According to SevenNet-0 (machine-learned potential), TaNbN (space group P4/nmm) (uniaxially strained by -0.8% along [110]) has an energy relative to the unstrained cell of 0.464 meV/atom and a uniaxial stress, positive in tension of -1.449 GPa.